r2SCAN meta-GGA run on CaZnIn2N2 (Imma) (remark: doubtful: the cell and its end members may not have kept one structure) finished: CaInN–ZnInN mixing energy (P4/nmm endmembers as reference) = 90.65 meV per atom
DFT (PBEsol) run on Ca3ZnIn4N4 (I4mm) (remark: doubtful: the cell and its end members may not have kept one structure) finished: CaInN–ZnInN mixing energy (P4/nmm endmembers as reference) = 47.97 meV per atom